DFT results

Task: estimate the r2SCAN result for the polar Pca2₁ phase of HfO2 with 3.12 cat.% Mg and compensating vacancies on 1.56% of O sites (ε_biax = +3%, (111) film, one Hf31MgO63 SQS, monodomain, axes: 1 long, 3 along P (P = 0 in fluorite)) (remark: not checked against measurements).
Answer: elastic constant C11 121 GPa, elastic constant C22 347 GPa, elastic constant C33 347 GPa, elastic constant C23 85 GPa, elastic constant C13 -3 GPa and elastic constant C12 29 GPa